Relaxed structures from a DFT study of Y on Al's site in a stack of amorphous Al2O3 between Mo(110) electrodes with 6.2 more O per nm²

They can include metastable forms and reference structures, such as a clean host or a free molecule. Learned potentials proposed many of the starting structures, and made any amorphous part.

A periodic cell (Al65Mo80O113Y), relaxed in r2SCAN:
259
Lattice="10.3305 0 0 -0.961 10.8722 0 -0.2995 -0.2662 28.168" pbc="T T T"
Mo 1.636 2.421 0.014
Mo 9.388 2.946 0.027
Mo 6.516 3.799 0.043
Mo 4.096 4.473 0.02
Mo 8.808 5.789 0.037
Mo 0.981 7.773 -0.002
Mo 6.894 1.085 0.121
Mo 4.267 1.648 0.11
Mo 1.062 5.236 0.112
Mo 3.429 9.906 0.069
Mo 0.836 10.584 0.094
Mo 3.589 7.209 0.181
Mo -0.444 9.542 2.131
Mo 7.274 10.148 2.14
Mo 2.948 0.691 2.222
Mo 7.948 1.993 2.223
Mo 2.688 3.413 2.182
Mo 7.697 4.759 2.194
Mo 2.435 6.12 2.222
Mo -0.217 6.857 2.229
Mo 7.461 7.498 2.178
Mo 4.844 8.145 2.201
Mo 0.299 1.374 2.254
Mo 5.325 2.694 2.269
Mo 0.009 4.055 2.259
Mo 5.075 5.424 2.263
Mo 2.162 8.853 2.271
Mo 4.628 10.801 2.257
Mo 9.406 0.352 4.421
Mo 3.892 4.426 4.446
Mo 6.294 6.468 4.416
Mo 1 7.84 4.412
Mo 8.672 8.529 4.433
Mo 6.81 1.02 4.474
Mo 4.143 1.698 4.465
Mo 1.491 2.388 4.454
Mo 9.169 3.092 4.458
Mo 6.543 3.721 4.467
Mo 1.235 5.133 4.454
Mo 8.917 5.796 4.464
Mo 3.642 7.157 4.457
Mo 6.048 9.194 4.463
Mo 3.427 9.861 4.464
Mo 0.759 10.539 4.45
Mo 2.683 3.39 6.647
Mo 5.061 5.414 6.629
Mo 7.478 7.531 6.623
Mo -0.443 9.551 6.602
Mo 2.963 0.663 6.709
Mo 0.281 1.381 6.664
Mo 7.982 2.009 6.72
Mo 5.37 2.679 6.678
Mo 0.02 4.086 6.703
Mo 7.701 4.773 6.671
Mo 2.432 6.11 6.653
Mo -0.233 6.823 6.699
Mo 4.864 8.119 6.706
Mo 2.216 8.822 6.702
Mo 7.245 10.216 6.75
Mo 4.659 10.805 6.786
Mo 4.18 1.634 8.844
Mo 3.944 4.273 8.832
Mo 1.326 5.112 8.843
Mo 8.824 5.925 8.757
Mo 6.157 6.223 8.791
Mo 0.98 7.946 8.79
Mo 9.637 0.405 8.876
Mo 1.548 2.343 8.876
Mo 9.201 3.284 8.89
Mo 6.626 3.599 8.91
Mo 8.801 8.667 8.875
Mo 6.054 8.842 8.95
Mo 0.864 10.519 8.869
Mo 3.536 9.704 8.96
Mo 6.834 1.081 9.135
Mo 3.571 7.115 9.051
O -0.317 4.964 10.122
O 7.441 7.469 10.052
O 2.595 1.101 10.18
O 2.299 3.848 10.216
O 4.569 5.726 10.239
O 1.723 6.664 10.228
O 7 10.407 10.178
O 4.991 0.362 10.254
O -0.074 2.142 10.264
O 4.521 8.515 10.527
O 6.509 4.278 10.935
Al 0.199 6.581 11.34
O 7.215 1.539 11.527
Al 3.672 0.4 11.575
Al 2.692 3.301 11.809
Al 5.258 5.211 11.822
Al 7.558 7.304 11.821
Al 8.095 0.055 11.911
Al -0.127 2.206 12.033
Al 7.288 3.17 12.043
O 3.971 2.111 12.07
O 8.886 6.244 12.116
O 0.403 8.246 12.088
O 9.821 0.492 12.267
O 5.883 6.843 12.309
O 7.991 8.964 12.316
Al 4.575 8.201 12.396
O 1.253 10.512 12.362
O 8.975 3.414 12.514
Al -0.445 9.836 12.465
O 3.637 4.655 12.593
O 3.653 9.967 12.623
O 0.855 5.546 12.665
O 3.033 7.363 12.705
O 1.353 2.784 12.847
Al 1.966 8.872 12.796
O 6.041 3.879 13.287
Al 9.533 4.957 13.332
Al 2.446 5.827 13.364
Al 4.662 2.708 13.563
O 6.526 10.569 13.605
Al 7.74 9.36 14.069
Al 4.728 10.498 14.1
O 4.994 8.625 14.177
O 5.558 1.411 14.272
O -0.846 9.658 14.283
O 8.113 5.381 14.397
O 1.707 8.684 14.52
O 3.336 2.612 14.702
Al 1.671 3.275 14.693
O 0.02 4.151 14.771
Al 6.732 4.352 14.914
O 2.206 5.146 14.992
O 7.385 7.957 15.015
O 7.922 3.054 15.426
O -0.216 6.999 15.42
Al 0.152 8.763 15.468
Al 8.378 6.615 15.579
O 3.645 10.551 15.605
O 5.874 5.874 15.651
Al 5.611 7.741 15.65
Al 2.843 9.039 15.816
Al 4.615 1.647 15.882
O 0.835 2.33 16.113
O 5.528 3.397 16.09
Al 0.782 5.63 16.094
Al 9.536 3.216 16.205
O 3.895 7.742 16.351
O 1.405 9.301 16.812
Al 7.058 2.635 16.944
O 6.384 9.169 16.967
O 9.224 9.204 17
O 3.348 1.792 17.148
O -0.462 4.745 17.131
O 6.054 1.131 17.203
Al 5.563 4.996 17.236
O 8.105 6.698 17.309
O 1.701 6.434 17.435
Al 1.672 1.849 17.556
O 8.723 2.143 17.581
Al 7.803 8.39 17.685
O 7.107 4.266 17.787
Al 3.566 6.739 17.783
O 3.857 4.87 17.905
Al 0.229 9.629 18.007
Al 5.735 10.477 17.973
O 5.434 6.676 18.108
Al 8.688 5.276 18.488
O 1.501 0.37 18.61
Y 4.019 0.48 18.702
O 4.378 9.663 18.736
O 1.639 3.033 18.884
Al 1.164 6.822 19.09
Al 2.969 4.159 19.218
O 7.584 0.333 19.344
Al 8.469 1.952 19.329
O 2.933 7.532 19.317
O -0.509 6.447 19.471
O 7.576 8.236 19.481
O 0.285 8.684 19.468
Al 6.278 6.891 19.625
O 9.283 3.823 19.7
O 7.48 5.688 19.907
O 2.032 5.437 20.048
O 5.164 1.296 20.167
Al 0.439 3.025 20.183
O 2.273 10.093 20.243
O 9.97 1.402 20.25
O 7.171 2.788 20.266
Al 3.564 8.961 20.288
Al 9.156 7.905 20.411
O 3.84 3.483 20.6
Al 0.631 10.451 20.552
O 4.937 6.656 20.761
Al 6.54 0.36 20.896
Al 7.771 4.321 20.934
Al 3.167 6.449 20.999
Al 5.518 2.786 21.109
O 4.855 9.615 21.307
O -0.856 9.735 21.341
Al 9.621 0.478 21.839
O 1.873 0.74 21.834
O 1.148 3.503 21.775
O 2.703 7.958 21.777
O 6.148 4.402 21.892
O 7.024 10.567 21.98
Al 2.932 3.72 22.168
O 9.079 7.488 22.199
O 6.182 1.562 22.292
O 8.911 4.686 22.283
O 9.045 2.101 22.436
O 3.507 5.389 22.422
Al 5.349 5.917 22.439
Al 6.002 9.193 22.556
O 6.314 7.465 22.707
Al -0.283 3.473 22.842
Al 2.968 0.806 23.18
O 3.682 2.479 23.161
Al -0.986 9.101 23.174
Al 7.54 1.932 23.271
Al 8.941 6.1 23.303
Al 2.246 8.465 23.38
O -0.105 0.067 23.534
O 2.84 10.119 23.673
O 0.533 8.502 23.881
O 5.401 9.21 24.237
O 7.246 3.3 24.342
O 0.066 5.719 24.277
O 5.191 5.92 24.348
O 0.195 2.973 24.422
O 7.933 8.933 24.35
O 7.648 6.104 24.475
O 7.488 0.847 24.642
O 2.534 7.237 24.643
Al 6.604 7.626 24.594
Al 0.512 1.209 24.774
O 2.244 1.258 24.756
O 2.596 4.267 24.858
Al 6.493 4.763 25.047
Al 4.13 10.22 24.969
Al 3.576 2.613 25.134
Al 3.53 5.799 25.052
Al 0.709 7.202 25.218
O 4.898 1.085 25.307
Al 7.568 10.457 25.266
Al 0.861 4.401 25.365
Al 6.346 2.12 25.454
O 5.149 3.53 25.586
O 9.962 0.355 26.038
O 1.199 5.919 26.467
O 6.592 7.706 26.478
O -0.372 8.024 26.452
O 4.112 9.384 26.512
O 7 4.96 26.823
O 4.07 5.828 26.775
O 2.999 2.618 26.946
O 0.35 3.448 26.859
O 6.766 10.384 26.918
O 7.277 2.292 26.961
Mo 8.375 7.897 27.885
Mo 5.87 6.331 27.985
Mo 5.673 8.907 27.988
Mo 9.366 0.242 28.096

A periodic cell (Al65Mo80O113Y), relaxed in r2SCAN:
259
Lattice="10.3305 0 0 -0.961 10.8722 0 -0.2995 -0.2662 28.168" pbc="T T T"
Mo 1.633 2.389 0.018
Mo 9.38 2.905 0.023
Mo 6.519 3.752 0.038
Mo 4.083 4.438 0.037
Mo 8.779 5.744 0.046
Mo 0.978 7.73 0.027
Mo 6.897 1.052 0.119
Mo 4.267 1.617 0.134
Mo 1.063 5.183 0.111
Mo 3.448 9.882 0.065
Mo 0.849 10.558 0.119
Mo 3.579 7.176 0.187
Mo -0.44 9.508 2.14
Mo 7.281 10.115 2.147
Mo 2.955 0.661 2.233
Mo 7.955 1.961 2.228
Mo 2.688 3.386 2.193
Mo 7.699 4.726 2.201
Mo 2.442 6.087 2.233
Mo -0.208 6.823 2.24
Mo 7.465 7.463 2.186
Mo 4.851 8.111 2.203
Mo 0.303 1.346 2.263
Mo 5.331 2.663 2.277
Mo 0.014 4.025 2.264
Mo 5.08 5.393 2.27
Mo 2.174 8.823 2.283
Mo 4.637 10.767 2.262
Mo 9.419 0.325 4.427
Mo 6.305 6.446 4.429
Mo 1.015 7.816 4.423
Mo 8.686 8.502 4.445
Mo 6.824 0.996 4.482
Mo 4.154 1.675 4.476
Mo 1.503 2.362 4.467
Mo 9.182 3.066 4.465
Mo 6.553 3.7 4.475
Mo 3.906 4.404 4.461
Mo 1.252 5.106 4.464
Mo 8.931 5.772 4.471
Mo 3.658 7.131 4.472
Mo 6.06 9.167 4.474
Mo 3.441 9.836 4.475
Mo 0.772 10.514 4.461
Mo 7.499 7.511 6.647
Mo -0.417 9.53 6.611
Mo 2.982 0.649 6.724
Mo 0.303 1.353 6.679
Mo 7.997 1.983 6.72
Mo 5.388 2.665 6.686
Mo 2.702 3.378 6.664
Mo 0.047 4.057 6.71
Mo 7.723 4.751 6.675
Mo 5.088 5.403 6.654
Mo 2.454 6.09 6.674
Mo -0.206 6.799 6.7
Mo 4.885 8.108 6.731
Mo 2.244 8.806 6.711
Mo 7.267 10.194 6.766
Mo 4.673 10.796 6.799
Mo 3.976 4.286 8.838
Mo 8.882 5.873 8.761
Mo 6.223 6.237 8.829
Mo 1.008 7.918 8.795
Mo 9.635 0.365 8.897
Mo 4.196 1.637 8.859
Mo 1.584 2.321 8.892
Mo 9.224 3.201 8.868
Mo 6.64 3.602 8.895
Mo 1.331 5.116 8.871
Mo 8.851 8.593 8.882
Mo 0.88 10.502 8.888
Mo 6.093 8.878 8.981
Mo 3.562 9.723 8.982
Mo 3.611 7.138 9.077
Mo 6.868 1.078 9.166
O -0.362 4.761 10.034
O 7.41 7.587 10.102
O 2.628 1.082 10.211
O 2.328 3.854 10.211
O 4.606 5.742 10.248
O 7.028 10.45 10.224
O 5.027 0.4 10.277
O -0.047 2.106 10.265
O 1.732 6.697 10.283
O 4.539 8.544 10.539
O 6.571 4.333 10.911
O 7.304 1.586 11.532
Al 0.316 6.918 11.476
Al 3.745 0.516 11.645
Al 2.757 3.416 11.824
Al 5.318 5.256 11.838
Al 7.589 7.428 11.869
Al 8.181 0.093 11.976
Al -0.09 2.309 12.028
Al 7.323 3.221 12.044
O 8.982 6.403 12.037
O 4.035 2.237 12.102
O 5.922 6.895 12.318
O 0.515 8.491 12.273
O 9.899 0.598 12.353
Al 4.629 8.274 12.427
O 7.987 9.081 12.397
O 9.013 3.525 12.489
O 3.661 4.782 12.599
O 3.737 10.06 12.643
O 1.369 10.733 12.573
O 0.902 5.72 12.682
Al -0.297 10.062 12.707
O 1.391 2.918 12.824
O 3.067 7.511 12.811
Al 2.092 9.078 13.037
O 6.057 3.978 13.254
Al 9.577 5.088 13.277
Al 2.499 5.952 13.395
Al 4.691 2.789 13.66
O 6.619 10.728 13.695
Al 4.81 10.596 14.121
O 5.136 8.727 14.15
Al 7.787 9.474 14.159
O 5.607 1.499 14.282
O 8.146 5.537 14.315
O -0.802 9.776 14.452
Al 1.717 3.394 14.64
O 0.057 4.297 14.729
O 1.786 8.899 14.735
O 3.343 2.661 14.771
Al 6.768 4.502 14.851
O 2.26 5.217 14.99
O 7.457 8.041 15.046
O 7.976 3.218 15.342
O -0.166 7.083 15.456
O 5.93 5.975 15.635
Al 8.431 6.7 15.586
Al 5.667 7.833 15.645
O 3.712 10.632 15.57
Al 0.217 8.845 15.681
Al 4.672 1.618 16
O 0.877 2.438 15.977
O 5.567 3.534 16.016
Al 9.578 3.287 16.13
Al 0.791 5.671 16.05
Al 2.938 9.2 16.135
O 3.931 7.739 16.301
Al 7.116 2.751 16.825
O 6.218 1.266 16.986
O 6.418 9.206 16.955
O -0.464 4.781 17.091
O 1.453 9.15 17.05
Al 5.575 5.039 17.182
O -0.987 9.181 17.233
Al 1.744 1.856 17.336
O 8.092 6.735 17.314
O 3.475 1.756 17.365
O 1.723 6.367 17.443
O 8.755 2.215 17.495
Al 3.566 6.731 17.718
Al 7.828 8.449 17.734
Al 5.612 10.605 17.748
O 7.103 4.31 17.791
O 3.868 4.881 17.881
O 5.418 6.686 18.116
O 4.132 9.812 18.114
O 1.275 0.532 18.321
Al 0.393 9.685 18.291
Al 8.631 5.249 18.412
O 1.644 3.04 18.847
Al 1.08 6.777 19.039
O 7.502 0.295 19.198
Al 8.422 1.893 19.214
Al 2.913 4.265 19.177
O 2.98 7.566 19.284
O -0.556 6.266 19.418
O 7.538 8.192 19.527
Y 3.108 1.209 19.648
O 9.186 3.773 19.648
Al 6.221 6.87 19.644
O 0.26 8.421 19.642
Al 3.593 9.22 19.596
O 2.022 9.961 19.663
O 7.452 5.697 19.97
O 5.102 1.174 20.09
Al 0.341 2.988 20.068
O 2.001 5.511 20.053
O 9.899 1.366 20.22
O 7.111 2.698 20.22
Al 9.043 7.608 20.403
O 3.72 3.377 20.548
Al 6.524 0.29 20.748
O 4.853 6.626 20.767
Al 7.717 4.241 20.881
Al 3.064 6.657 20.968
O 4.742 9.498 20.965
Al 5.487 2.688 21.077
Al 1.023 9.506 21.05
O -0.757 9.636 21.46
Al 9.572 0.338 21.734
O 1.096 3.351 21.695
O 2.411 0.259 21.776
O 6.048 4.306 21.827
O 2.125 8.09 21.766
O 6.954 10.397 21.819
O 6.126 1.412 22.224
Al 2.853 3.761 22.161
O 9.043 7.371 22.213
O 8.856 4.567 22.262
O 3.374 5.459 22.349
Al 5.848 9.065 22.348
O 8.946 1.956 22.403
Al 5.265 5.838 22.392
O 6.274 7.38 22.635
Al -0.359 3.314 22.769
O 3.646 2.488 23.093
Al 7.449 1.823 23.249
Al -1.047 9.037 23.204
Al 3.156 0.732 23.278
Al 8.887 5.982 23.297
O -0.103 0.056 23.466
Al 2.131 8.421 23.516
O 2.852 9.99 23.791
O 0.434 8.467 24
O 5.343 9.115 24.077
O 7.154 3.215 24.292
O -0.008 5.659 24.298
O 5.108 5.809 24.284
O 0.158 2.915 24.365
O 7.569 6.045 24.434
O 7.904 8.904 24.371
Al 6.574 7.613 24.532
O 7.403 0.737 24.628
Al 0.505 1.16 24.729
O 2.238 1.239 24.718
O 2.467 7.149 24.66
O 2.549 4.215 24.819
Al 6.434 4.706 25.029
Al 4.207 10.169 24.955
O 4.852 1.057 25.134
Al 3.534 2.602 25.14
Al 3.484 5.739 25.07
Al 0.805 4.334 25.342
Al 0.616 7.117 25.267
Al 7.562 10.425 25.284
Al 6.294 2.07 25.455
O 5.108 3.482 25.609
O 9.952 0.338 26.005
O 6.546 7.662 26.436
O 1.162 5.836 26.459
O -0.417 7.957 26.504
O 4.185 9.376 26.503
O 0.331 3.386 26.84
O 6.983 4.908 26.799
O 4.05 5.789 26.769
O 7.269 2.243 26.932
O 2.991 2.568 26.944
O 6.779 10.339 26.926
Mo 8.34 7.849 27.908
Mo 5.858 6.289 27.965
Mo 5.676 8.861 27.986
Mo 9.378 0.206 28.099

A periodic cell (Al65Mo80O113Y), relaxed in HSE06:
259
Lattice="10.3305 0 0 -0.961 10.8722 0 -0.2995 -0.2662 28.168" pbc="T T T"
Mo 1.631 2.39 0.042
Mo 4.117 4.429 0.05
Mo 9.402 2.88 0.053
Mo 6.521 3.748 0.061
Mo 1.043 5.189 0.143
Mo 8.784 5.758 0.059
Mo 0.97 7.71 0.056
Mo 3.466 9.855 0.112
Mo 6.901 1.075 0.152
Mo 4.261 1.621 0.152
Mo 3.599 7.163 0.216
Mo 0.844 10.56 0.159
Mo 2.959 0.651 2.232
Mo 7.946 1.946 2.241
Mo 2.694 3.369 2.195
Mo 7.695 4.725 2.212
Mo 2.441 6.072 2.242
Mo 7.467 7.455 2.206
Mo 4.846 8.099 2.22
Mo -0.431 9.507 2.161
Mo 7.276 10.107 2.17
Mo 0.301 1.337 2.278
Mo 5.329 2.657 2.287
Mo 0.007 4.011 2.266
Mo 5.077 5.373 2.282
Mo -0.208 6.818 2.258
Mo 2.165 8.806 2.297
Mo 4.628 10.753 2.27
Mo 9.419 0.316 4.426
Mo 6.306 6.437 4.431
Mo 1.017 7.803 4.414
Mo 6.83 0.992 4.483
Mo 4.154 1.661 4.475
Mo 1.504 2.349 4.463
Mo 9.186 3.058 4.466
Mo 6.555 3.689 4.476
Mo 3.912 4.395 4.458
Mo 1.259 5.093 4.463
Mo 8.936 5.755 4.474
Mo 3.662 7.117 4.47
Mo 8.681 8.49 4.451
Mo 6.059 9.157 4.475
Mo 3.443 9.824 4.471
Mo 0.766 10.498 4.465
Mo 5.096 5.396 6.649
Mo 7.504 7.498 6.628
Mo -0.416 9.511 6.592
Mo 2.982 0.632 6.712
Mo 0.3 1.34 6.67
Mo 7.991 1.967 6.705
Mo 5.387 2.654 6.68
Mo 2.705 3.366 6.655
Mo 0.045 4.034 6.697
Mo 7.72 4.739 6.661
Mo 2.45 6.07 6.655
Mo -0.208 6.778 6.686
Mo 4.886 8.102 6.714
Mo 2.238 8.791 6.702
Mo 7.264 10.183 6.744
Mo 4.666 10.778 6.783
Mo 8.888 5.824 8.722
Mo 4.183 1.625 8.834
Mo 9.223 3.201 8.838
Mo 3.946 4.275 8.819
Mo 1.33 5.095 8.844
Mo 6.214 6.25 8.814
Mo 1.005 7.901 8.761
Mo 8.835 8.559 8.841
Mo 9.629 0.322 8.86
Mo 1.587 2.313 8.867
Mo 6.633 3.593 8.865
Mo 3.559 9.716 8.948
Mo 0.858 10.502 8.852
Mo 3.616 7.14 9.038
Mo 6.076 8.867 8.95
Mo 6.839 1.086 9.132
O -0.348 4.74 9.996
O 7.39 7.609 10.067
O 5.007 0.382 10.236
O 2.624 1.067 10.159
O -0.057 2.089 10.215
O 2.318 3.836 10.182
O 4.608 5.736 10.191
O 1.733 6.676 10.227
O 7 10.46 10.175
O 4.512 8.536 10.493
O 6.543 4.331 10.881
Al 0.286 6.884 11.413
O 7.278 1.593 11.486
Al 3.72 0.491 11.604
Al 2.741 3.398 11.801
Al 5.296 5.256 11.799
Al 7.579 7.42 11.829
Al 8.157 0.105 11.924
Al -0.106 2.3 11.983
Al 7.307 3.225 12.006
O 8.954 6.375 11.996
O 4.008 2.207 12.086
O 0.484 8.451 12.226
O 9.874 0.589 12.309
O 5.903 6.899 12.274
Al 4.602 8.268 12.397
O 8.009 9.068 12.359
O 8.997 3.512 12.46
O 1.332 10.69 12.499
O 3.643 4.778 12.551
O 0.876 5.703 12.636
Al -0.346 10.018 12.643
O 3.71 10.045 12.618
O 1.369 2.911 12.795
O 3.044 7.498 12.77
Al 2.051 9.05 12.976
O 6.045 3.96 13.239
Al 9.559 5.075 13.254
Al 2.469 5.941 13.347
Al 4.676 2.767 13.637
O 6.584 10.695 13.627
O 5.101 8.709 14.136
Al 7.772 9.466 14.114
Al 4.785 10.575 14.099
O 5.583 1.479 14.281
O 8.134 5.533 14.297
O -0.821 9.77 14.412
Al 1.701 3.405 14.622
O 3.331 2.687 14.742
O 0.043 4.295 14.712
O 1.754 8.88 14.679
Al 6.761 4.489 14.843
O 2.235 5.237 14.954
O 7.44 8.045 15.02
O 7.979 3.224 15.351
O -0.186 7.088 15.445
O 5.941 5.979 15.638
Al 8.408 6.697 15.571
Al 5.666 7.841 15.643
O 3.714 10.609 15.572
Al 0.189 8.852 15.655
Al 4.696 1.603 16
O 0.886 2.469 15.991
O 5.575 3.535 16.023
Al 0.788 5.692 16.042
Al 2.906 9.166 16.042
Al 9.581 3.306 16.136
O 3.936 7.753 16.311
Al 7.125 2.761 16.837
O 6.24 1.262 16.979
O 1.452 9.175 16.999
O 6.442 9.22 16.952
O -0.456 4.801 17.087
Al 5.586 5.05 17.185
O -0.976 9.189 17.22
O 3.489 1.763 17.349
Al 1.759 1.872 17.337
O 8.096 6.744 17.303
O 1.73 6.389 17.44
O 8.763 2.239 17.511
Al 3.577 6.747 17.733
Al 7.842 8.452 17.731
O 7.112 4.323 17.794
Al 5.652 10.616 17.773
O 3.879 4.896 17.894
O 5.426 6.695 18.122
O 4.207 9.829 18.208
O 1.302 0.539 18.314
Al 0.415 9.693 18.268
Al 8.64 5.268 18.417
O 1.673 3.036 18.865
Al 1.089 6.787 19.042
O 7.532 0.326 19.222
Al 8.442 1.924 19.235
Al 2.931 4.273 19.19
O 2.992 7.573 19.302
O -0.55 6.294 19.426
O 7.553 8.197 19.525
Y 3.159 1.204 19.617
Al 6.235 6.877 19.647
O 0.278 8.442 19.63
Al 3.618 9.221 19.647
O 9.217 3.789 19.663
O 2.045 9.968 19.667
O 7.464 5.705 19.97
O 5.132 1.203 20.112
Al 0.366 2.994 20.087
O 2.014 5.52 20.053
O 9.914 1.383 20.245
O 7.136 2.73 20.234
Al 9.061 7.646 20.418
O 3.737 3.379 20.558
Al 6.543 0.303 20.768
O 4.873 6.649 20.787
Al 7.74 4.265 20.898
Al 3.078 6.661 20.976
Al 1.037 9.521 21.049
O 4.745 9.526 21.029
Al 5.52 2.708 21.09
O -0.75 9.624 21.465
O 1.11 3.365 21.715
O 2.431 0.263 21.779
Al 9.582 0.347 21.753
O 6.064 4.329 21.84
O 2.131 8.099 21.781
O 6.969 10.405 21.845
O 6.154 1.438 22.239
Al 2.872 3.76 22.162
O 9.032 7.376 22.234
O 8.871 4.578 22.29
O 3.384 5.46 22.349
O 8.96 1.965 22.438
Al 5.269 5.851 22.419
Al 5.85 9.096 22.403
O 6.244 7.404 22.696
Al -0.341 3.322 22.791
O 3.635 2.494 23.126
Al -1.043 9.044 23.221
Al 3.139 0.737 23.296
Al 7.46 1.849 23.281
Al 8.886 5.991 23.33
O -0.068 0.058 23.465
Al 2.122 8.421 23.535
O 2.839 9.993 23.828
O 0.428 8.457 24.025
O 5.359 9.158 24.136
O 7.136 3.231 24.328
O 5.094 5.789 24.311
O 0.165 2.924 24.392
O -0.02 5.667 24.351
O 7.907 8.923 24.394
O 7.559 6.056 24.464
Al 6.586 7.632 24.571
O 7.411 0.766 24.661
Al 0.498 1.159 24.748
O 2.233 1.242 24.745
O 2.464 7.151 24.684
O 2.548 4.223 24.873
Al 4.187 10.181 24.998
Al 6.423 4.717 25.07
Al 3.481 5.743 25.111
O 4.848 1.067 25.177
Al 3.526 2.605 25.173
Al 0.615 7.124 25.306
Al 7.533 10.428 25.322
Al 0.803 4.34 25.383
Al 6.293 2.078 25.492
O 5.104 3.485 25.673
O 9.937 0.335 26.017
O 1.168 5.852 26.509
O 6.556 7.67 26.479
O -0.416 7.963 26.55
O 4.19 9.411 26.555
O 6.989 4.914 26.848
O 4.066 5.793 26.808
O 0.324 3.39 26.882
O 7.275 2.251 26.97
O 2.979 2.57 26.986
O 6.781 10.349 26.977
Mo 8.352 7.826 27.94
Mo 5.86 6.303 27.998
Mo 5.68 8.862 28.02
Mo 9.38 0.225 28.112
